Computed values

A two-dimensional structure of germanium carbide (parallel-stacked bilayer, C on top of C) was studied in HSE06, where its computed band gap E<sub>g</sub> equals 2.14 eV.

Within WC, Nb<sub>6</sub>InMg (P-4m2) ((2,2) superlattice) (remark: doubtful: the average over energy may be far from the value at the Fermi level itself, and can even change the other way) is found to have an electronic DOS in a window of about ±0.4 eV centered on the Fermi energy of 1.293 states/eV per atom.

InBNSb (R3m) was studied in PET-OMat-S (machine-learned potential), where its V/N equals 17.7 Å^3/atom.

Within optB88-vdW, HfMoCN (P-3m1) (4 + 4 superlattice) is found to have an electronic DOS in a window of about ±0.4 eV centered on the Fermi energy of 0.550 states/eV per atom.

chalcopyrite ZGP (I-42d) was studied in PBE, where its hole conductivity effective mass (directional harmonic mean) equals 0.177 m₀. Experimentally, ZnGeP2 (I-42d) has a hole mass of 0.5 m_e (260 to 430 K, transport).

Within HSE06, a two-dimensional structure of lead(II) selenide (two stacked monolayers, same orientation, lead over hollow sites) is found to have a computed direct gap E<sub>g</sub>,dir of 0.744 eV.

B2 rubidium chloride was studied in PBE, where its ρ equals 3.151 g/cm3, its average nearest-neighbor distance equals 3.459 angstrom, its cell length a equals 3.994 angstrom and its average distance from Rb to its 8 nearest neighbors equals 3.459 angstrom. In the lab, RbCl (Fm-3m) shows a density of 2.82 g/cm³ (298 K).

Within HSE06@PBE, YLuO3 (P-3m1) (2 + 2 superlattice) is found to have a computed band gap E<sub>g</sub> of 5.92 eV.